Calculated properties

compound; space group; method; remark; result
Tb4Si3S12; P21/c; r2SCAN shifted to the HSE06 gap; 4f levels left out; "threshold energy for direct absorption of 1 per micrometer 3.50 eV; calculated blueshift of the absorption onset from the bandgap 0.21 eV; threshold energy for direct absorption of 10 per micrometer 4.19 eV; direct contribution to the absorption coefficient at 589 nm 0.00 per μm; limiting efficiency of a 0.5-micrometre-thick solar cell based on the direct absorption spectrum 1.3 %"
monoclinic C9H6BrClO; P21/c, monoclinic; r2SCAN+rVV10 shifted to the HSE06 gap; -; "index of refraction at 589 nm approximately perpendicular to the bc-plane 1.62; refractive index along the b axis at 589 nm 1.98; n (λ = 589 nm, E at 3° to c) 2.04"